Calculations on fcc Cu Σ3(112)[1-10] symmetrical tilt grain boundary with N solute (area per solute atom of 0.63 nm²) with r²SCAN (remark: not checked against measurements) yield a FS segregation energy with the solute in its most stable site on either fracture surface, interstitial site in bulk Cu as zero (negative = bound) of -1.20 eV.